DFT results

Task: estimate the DFT (r2SCAN) result for Re2AgGa [P4/mmm] (at 4 GPa).
Answer: calculated VBM–CBM gap 0.00 eV